When Hg2AuRh3Y2 in Pmmm, no. 47 is calculated with the RPA on the bulk modulus (on r2SCAN's orbitals), the bulk modulus by the RPA is 132 GPa.